DFT results

O_i in amorphous InGaZnO$_{4}$ generated with a cooling rate of 3 K/ps, local structure when q = 0: peroxide unit, one O bound to Ga/In at 2.02/2.22 Å, the other to In/In at 2.16/2.24 Å | DD-PBE0 (remark: a learned potential made the glass; not checked against measurements, and a related check on crystals missed; one site in one model) | (−2/0) transition level below the conduction band: 1.42 eV | (−2/0) transition level above the valence band: 2.25 eV